DFT (r2SCAN) predicts that the (001) surface of BePt4S5 in I-4m2 has a γ_surf of 0.91 J/m^2.
DFT (PBEsol) predicts that the (210) surface of Mo2TcGe in P42/mmc has a γ_surf of 2.51 J/m^2.
r2SCAN+rVV10 gives the (150) surface plane of ThTe2S in Cmcm (remark: perhaps lowered by a distortion) a γ_surf of 0.25 J/m^2.
r2SCAN+rVV10 predicts that the (113) surface of Sc2Ni2SnTe in P-4m2 (no spin) has a γ_surf of 1.71 J/m^2.